When antipolar orthorhombic (Pbca) HfO2 with Cr on 12.5% of the cation sites and compensating vacancies on 3.12% of the O sites (stress-free, one quasi-random Hf28Cr4O62 cell) is calculated with r²SCAN+rVV10, the mean qB(Cr) is 1.87 e, the mean qB(Hf) is 2.72 e and the mean qB(O) is -1.35 e.